DFT results

DFT (r2SCAN) run on reduced-density amorphous InGaZnO4 (ρ = 5.53 g cm⁻³), Ga atom (bonded to 4 O; 3.80 Å from the defect) at an O vacancy holding two H (charge +2; as one H on metal and a hydroxyl; the missing O was bonded to 2 In and 2 Zn; nearest metals In at 1.9 Å, In at 2.1 Å, Zn at 2.4 Å, Zn at 3.1 Å and Ga at 3.6 Å) (remark: not checked against measurements; a learned potential made the glass; without the cell's charged background, about 0.2 eV higher per unit of positive charge; with the core hole its sign may differ) finished: ΔEB(Ga 1s, initial state) with respect to the pristine-film Ga average = 0.02 eV, initial-state chemical shift of the Ga 1s XPS binding energy from the same atom's defect-free value = 0.06 eV